Simulation summary

With r2SCAN, we obtain for Nb3Mo3SnGe in R3 a D(E) averaged from about 0.4 eV below to about 0.4 eV above EF of 0.433 states/eV per atom.
Calculations on a neutral Zn_Al center (next to 6 Al and 6 Zn) in Zn2Al3 in P-3m1 (supercell of 35 atoms) with LDA yield a D(E) averaged from about 0.4 eV below to about 0.4 eV above EF of 0.366 states/eV per atom.
With HSE12s, we obtain for Ge substituting for Ga (next to 3 As and 1 Te) in Ga5As3Te3 in Pmm2 (1 in 15) a D(E) averaged from about 0.4 eV below to about 0.4 eV above EF of 0.101 states/eV per atom.
Calculations on CaMg5La2 in C2/m with r2SCAN yield a D(E) averaged from about 0.4 eV below to about 0.4 eV above EF of 0.781 states/eV per atom.